Simulation summary

DFT (PBEsol) predicts that Sr₂Cu₂SbAs (space group Imma, no. 74) has a volume of 23 Å³ per atom.